DFT results

Calculations on a Ga atom (neighbours O at 1.85, 1.87 and 1.87 Å; H at 1.61 Å; nearest metal Ga at 2.79 Å; 1.61 Å from the defect) at an O vacancy holding one H (charge 0; as H on metal; the missing O was bonded to 2 Ga and 1 Zn; nearest metals Ga at 1.6 Å, Ga at 1.8 Å, Zn at 2.2 Å, Ga at 2.9 Å and Ga at 3.1 Å) in amorphous gallium-zinc oxide (5:1 Ga:Zn) with LAK on r2SCAN geometries (remark: a learned potential made the glass; it may ionize in a larger cell; this form is never the stable one in HSE06) yield a l = 0 component of the spin population in the atom's PAW augmentation sphere of -0.012 electrons, a p contribution to the atom's net spin in its projector augmented-wave (PAW) sphere of 0.003 electrons and a d component of the site-projected spin magnetisation (PAW sphere) of 0.020 electrons.
Calculations on an In atom (neighbours O at 2.12, 2.18, 2.20, 2.21 and 2.32 Å; nearest metal Ga at 3.02 Å; 3.52 Å from the defect) at an O vacancy holding one H (charge 0; as H on metal; the missing O was bonded to 2 In and 2 Zn; nearest metals Zn at 1.9 Å, In at 2.0 Å, In at 2.5 Å, Zn at 2.8 Å and In at 3.5 Å) in amorphous InGaZnO4 (cooled at 270 K/ps) with r2SCAN meta-GGA (remark: a learned potential made the glass; this form is never the stable one in HSE06) yield a l = 0 component of the spin population in the atom's PAW augmentation sphere of 0.008 electrons, a p contribution to the atom's net spin in its projector augmented-wave (PAW) sphere of 0.025 electrons and a d component of the site-projected spin magnetisation (PAW sphere) of 0.017 electrons.
With LAK on r2SCAN geometries, we obtain for a Ga atom (neighbours O at 1.82, 1.84 and 1.88 Å; nearest metal Ga at 2.72 Å; 2.82 Å from the defect) with the most spin in its sphere at an O vacancy holding one H (charge 0; as H on metal; the missing O was bonded to 1 Ga and 3 Zn; nearest metals Ga at 1.8 Å, Zn at 1.9 Å, Zn at 2.4 Å, Zn at 2.7 Å and Ga at 2.9 Å) in amorphous 1:3:6 indium-gallium-zinc oxide (remark: a learned potential made the glass; it may ionize in a larger cell; this form is never the stable one in HSE06) a l = 0 component of the spin population in the atom's PAW augmentation sphere of 0.069 electrons, a p contribution to the atom's net spin in its projector augmented-wave (PAW) sphere of 0.069 electrons and a d component of the site-projected spin magnetisation (PAW sphere) of 0.016 electrons.
Calculations on an In atom (neighbours O at 2.08, 2.12, 2.13, 2.27, 2.34 and 2.38 Å; H at 2.12 Å; nearest metal Ga at 3.07 Å; 2.12 Å from the defect) at interstitial H (charge 0; as H on metal; nearest metals In at 2.1 Å, Ga at 2.7 Å, In at 2.8 Å, In at 3.2 Å and Ga at 3.2 Å) in amorphous indium-gallium oxide (2:1 In:Ga) with HSE06 on r2SCAN geometries (remark: a learned potential made the glass; the structure isn't a minimum in HSE06; this form is never the stable one in HSE06) yield a l = 0 component of the spin population in the atom's PAW augmentation sphere of -0.006 electrons, a p contribution to the atom's net spin in its projector augmented-wave (PAW) sphere of 0.002 electrons and a d component of the site-projected spin magnetisation (PAW sphere) of 0.010 electrons.
With LAK on r2SCAN geometries, we obtain for an In atom (neighbours O at 2.03, 2.06, 2.10 and 2.13 Å; nearest metal Zn at 3.08 Å; 2.5 Å from the defect) at an O vacancy (charge +1; the missing O was bonded to 1 In, 1 Ga and 2 Zn; nearest metals Ga at 1.8 Å, Zn at 2.0 Å, In at 2.5 Å, Zn at 2.6 Å and Ga at 3.2 Å) in amorphous 1:1:4 indium-gallium-zinc oxide (remark: a learned potential made the glass; this form is never the stable one in HSE06) a l = 0 component of the spin population in the atom's PAW augmentation sphere of 0.001 electrons, a p contribution to the atom's net spin in its projector augmented-wave (PAW) sphere of 0.001 electrons and a d component of the site-projected spin magnetisation (PAW sphere) of 0.002 electrons.
Calculations on a Ga atom (neighbours O at 1.82, 1.84 and 1.84 Å; nearest metal Zn at 2.88 Å; 1.71 Å from the defect) with the most spin in its sphere at an O vacancy (charge +1; the missing O was bonded to 1 Ga and 3 Zn; nearest metals Ga at 1.7 Å, Zn at 1.9 Å, Zn at 2.2 Å, Zn at 2.7 Å and Zn at 3.3 Å) in amorphous Ga-Zn oxide (Ga:Zn = 1:5) with HSE06 on r2SCAN geometries (remark: a learned potential made the glass; the structure isn't a minimum in HSE06; this form is never the stable one in HSE06) yield a l = 0 component of the spin population in the atom's PAW augmentation sphere of 0.028 electrons, a p contribution to the atom's net spin in its projector augmented-wave (PAW) sphere of 0.063 electrons and a d component of the site-projected spin magnetisation (PAW sphere) of 0.019 electrons.
Calculations on a Ga atom (neighbours O at 1.85, 1.88, 1.91 and 1.97 Å; nearest metal Ga at 3.08 Å; 3.93 Å from the defect) at an O vacancy (charge +1; the missing O was bonded to 3 Ga; nearest metals Ga at 1.6 Å, Ga at 1.8 Å, Ga at 1.9 Å, Ga at 3.3 Å and Zn at 3.5 Å) in amorphous gallium-zinc oxide (2:1 Ga:Zn) with r2SCAN meta-GGA (remark: a learned potential made the glass; it may ionize in a larger cell; this form is never the stable one in HSE06) yield a l = 0 component of the spin population in the atom's PAW augmentation sphere of 0.012 electrons, a p contribution to the atom's net spin in its projector augmented-wave (PAW) sphere of 0.006 electrons and a d component of the site-projected spin magnetisation (PAW sphere) of 0.000 electrons.
With HSE06 on r2SCAN geometries, we obtain for an O atom (neighbours Zn at 1.93 Å (which has 4 O), Zn at 1.94 Å (4 O), Zn at 1.97 Å (4 O), Zn at 1.98 Å (5 O); 2.41 Å from the defect) at interstitial H (charge 0; as H on metal; nearest metals Zn at 1.8 Å, Zn at 1.8 Å, In at 3.6 Å, In at 3.6 Å and Zn at 3.6 Å) in amorphous In-Zn oxide (In:Zn = 1:1) (remark: a learned potential made the glass; this form is never the stable one in HSE06) a l = 0 component of the spin population in the atom's PAW augmentation sphere of 0.007 electrons and a p contribution to the atom's net spin in its projector augmented-wave (PAW) sphere of 0.138 electrons.
With HSE06 on r2SCAN geometries, we obtain for a Ga atom (neighbours O at 1.86, 1.91, 1.92 and 2.13 Å; H at 1.83 Å; nearest metal Ga at 3.00 Å; 1.83 Å from the defect) with the most spin in its sphere at an O vacancy holding two H (charge +1; as H2; the missing O was bonded to 1 In and 2 Ga; nearest metals Ga at 2.1 Å, In at 2.5 Å, Ga at 2.6 Å, Ga at 2.9 Å and Ga at 3.4 Å) in amorphous In-Ga-Zn oxide (In:Ga:Zn = 1:4:1) (remark: a learned potential made the glass; this form is never the stable one in HSE06) a l = 0 component of the spin population in the atom's PAW augmentation sphere of 0.076 electrons, a p contribution to the atom's net spin in its projector augmented-wave (PAW) sphere of 0.094 electrons and a d component of the site-projected spin magnetisation (PAW sphere) of 0.015 electrons.
With r2SCAN meta-GGA, we obtain for a Ga atom (neighbours O at 1.87, 1.91, 1.92, 2.01 and 2.06 Å; nearest metal Ga at 3.11 Å; 3.82 Å from the defect) at interstitial H (charge 0; as H on metal; nearest metals Zn at 1.8 Å, Ga at 2.6 Å, Ga at 2.7 Å, Ga at 2.8 Å and Ga at 2.9 Å) in amorphous gallium-zinc oxide (1:1 Ga:Zn) (remark: a learned potential made the glass; this form is never the stable one in HSE06) a l = 0 component of the spin population in the atom's PAW augmentation sphere of -0.001 electrons, a p contribution to the atom's net spin in its projector augmented-wave (PAW) sphere of -0.001 electrons and a d component of the site-projected spin magnetisation (PAW sphere) of 0.001 electrons.
Calculations on a Ga atom (neighbours O at 1.85, 1.85 and 1.89 Å; nearest metal Ga at 2.82 Å; 1.41 Å from the defect) with the most spin in its sphere at an O vacancy holding one H (charge 0; as H on metal; the missing O was bonded to 3 Ga; nearest metals Ga at 1.4 Å, Ga at 1.8 Å, Ga at 2.6 Å, Ga at 3.4 Å and Ga at 3.5 Å) in Ga2O3 in the amorphous phase with r2SCAN meta-GGA (remark: a learned potential made the glass; this form is never the stable one in HSE06) yield a l = 0 component of the spin population in the atom's PAW augmentation sphere of 0.112 electrons, a p contribution to the atom's net spin in its projector augmented-wave (PAW) sphere of 0.108 electrons and a d component of the site-projected spin magnetisation (PAW sphere) of 0.008 electrons.
Calculations on a Ga atom (neighbours O at 1.86, 1.86 and 1.88 Å; nearest metal Zn at 3.05 Å; 1.71 Å from the defect) with the most spin in its sphere at an O vacancy (charge +1; the missing O was bonded to 1 In, 1 Ga and 1 Zn; nearest metals Ga at 1.7 Å, Zn at 2.0 Å, In at 2.5 Å, Ga at 3.1 Å and In at 3.4 Å) in amorphous 1:3:2 indium-gallium-zinc oxide with LAK on r2SCAN geometries (remark: a learned potential made the glass; this form is never the stable one in HSE06) yield a l = 0 component of the spin population in the atom's PAW augmentation sphere of 0.079 electrons, a p contribution to the atom's net spin in its projector augmented-wave (PAW) sphere of 0.087 electrons and a d component of the site-projected spin magnetisation (PAW sphere) of 0.012 electrons.
Calculations on an In atom (neighbours O at 2.10, 2.12, 2.23, 2.24 and 2.26 Å; nearest metal Ga at 3.11 Å; 1.98 Å from the defect) at an O vacancy holding one H (charge 0; as H on metal; the missing O was bonded to 1 In, 1 Ga and 2 Zn; nearest metals In at 2.0 Å, In at 2.0 Å, Zn at 2.1 Å, Ga at 2.6 Å and Zn at 3.3 Å) in amorphous 1:1:2 indium-gallium-zinc oxide with HSE06 on r2SCAN geometries (remark: a learned potential made the glass; it may ionize in a larger cell; this form is never the stable one in HSE06) yield a l = 0 component of the spin population in the atom's PAW augmentation sphere of 0.053 electrons, a p contribution to the atom's net spin in its projector augmented-wave (PAW) sphere of 0.031 electrons and a d component of the site-projected spin magnetisation (PAW sphere) of 0.010 electrons.
With LAK on r2SCAN geometries, we obtain for an O atom (neighbours Ga at 1.88 Å (which has 4 O), Ga at 1.95 Å (4 O), In at 2.29 Å (7 O), In at 2.58 Å (5 O); 3.02 Å from the defect) at an O vacancy holding one H (charge 0; as H on metal; the missing O was bonded to 1 In and 2 Ga; nearest metals Ga at 1.9 Å, In at 2.1 Å, Ga at 2.1 Å, Ga at 3.1 Å and Ga at 3.6 Å) in amorphous indium-gallium oxide (1:5 In:Ga) (remark: a learned potential made the glass; this form is never the stable one in HSE06) a l = 0 component of the spin population in the atom's PAW augmentation sphere of 0.012 electrons and a p contribution to the atom's net spin in its projector augmented-wave (PAW) sphere of 0.086 electrons.
Calculations on an In atom (neighbours O at 2.10, 2.12, 2.17, 2.23, 2.26 and 2.35 Å; nearest metal In at 3.21 Å; 3.12 Å from the defect) at interstitial H (charge 0; as H on metal; nearest metals Zn at 1.8 Å, Zn at 1.9 Å, Zn at 2.6 Å, Ga at 2.6 Å and Zn at 3.0 Å) in amorphous In-Ga-Zn oxide (In:Ga:Zn = 2:1:3) with r2SCAN meta-GGA (remark: a learned potential made the glass; the structure isn't a minimum in HSE06; this form is never the stable one in HSE06) yield a l = 0 component of the spin population in the atom's PAW augmentation sphere of -0.001 electrons, a p contribution to the atom's net spin in its projector augmented-wave (PAW) sphere of -0.001 electrons and a d component of the site-projected spin magnetisation (PAW sphere) of 0.000 electrons.
With LAK on r2SCAN geometries, we obtain for an In atom (neighbours O at 2.11, 2.13, 2.14, 2.14 and 2.25 Å; nearest metal In at 3.18 Å; 2.17 Å from the defect) at an O vacancy (charge +1; the missing O was bonded to 4 In; nearest metals In at 1.9 Å, In at 2.2 Å, In at 2.2 Å, In at 2.7 Å and In at 4.0 Å) in amorphous In2O3 (remark: a learned potential made the glass; it may ionize in a larger cell; this form is never the stable one in HSE06) a l = 0 component of the spin population in the atom's PAW augmentation sphere of 0.004 electrons, a p contribution to the atom's net spin in its projector augmented-wave (PAW) sphere of 0.003 electrons and a d component of the site-projected spin magnetisation (PAW sphere) of 0.004 electrons.
With HSE06 on r2SCAN geometries, we obtain for a Ga atom (neighbours O at 1.87, 1.94, 2.00, 2.00 and 2.03 Å; nearest metal Ga at 2.95 Å; 1.85 Å from the defect) at an O vacancy (charge +1; the missing O was bonded to 3 Ga; nearest metals Ga at 1.8 Å, Ga at 1.9 Å, Ga at 2.1 Å, Zn at 2.7 Å and Ga at 3.6 Å) in amorphous 1:2:1 indium-gallium-zinc oxide (remark: a learned potential made the glass; this form is never the stable one in HSE06) a l = 0 component of the spin population in the atom's PAW augmentation sphere of 0.003 electrons, a p contribution to the atom's net spin in its projector augmented-wave (PAW) sphere of 0.010 electrons and a d component of the site-projected spin magnetisation (PAW sphere) of 0.009 electrons.
With LAK on r2SCAN geometries, we obtain for an In atom (neighbours O at 2.14, 2.15, 2.15, 2.19, 2.25 and 2.27 Å; nearest metal Zn at 2.97 Å; 2.95 Å from the defect) at interstitial H (charge 0; as H on metal; nearest metals Zn at 1.7 Å, Ga at 2.5 Å, In at 2.8 Å, Ga at 2.9 Å and In at 2.9 Å) in amorphous 3:2:1 indium-gallium-zinc oxide (remark: a learned potential made the glass; this form is never the stable one in HSE06) a l = 0 component of the spin population in the atom's PAW augmentation sphere of -0.002 electrons, a p contribution to the atom's net spin in its projector augmented-wave (PAW) sphere of -0.003 electrons and a d component of the site-projected spin magnetisation (PAW sphere) of 0.000 electrons.
With r2SCAN meta-GGA, we obtain for an In atom (neighbours O at 2.09, 2.13, 2.14, 2.20, 2.26 and 2.47 Å; nearest metal In at 3.01 Å; 3.71 Å from the defect) at interstitial H (charge 0; as H on metal; nearest metals In at 2.0 Å, In at 2.1 Å, Zn at 3.1 Å, In at 3.2 Å and In at 3.5 Å) in amorphous In-Zn oxide (In:Zn = 5:1) (remark: a learned potential made the glass; the structure isn't a minimum in HSE06; this form is never the stable one in HSE06) a l = 0 component of the spin population in the atom's PAW augmentation sphere of -0.003 electrons, a p contribution to the atom's net spin in its projector augmented-wave (PAW) sphere of -0.001 electrons and a d component of the site-projected spin magnetisation (PAW sphere) of 0.002 electrons.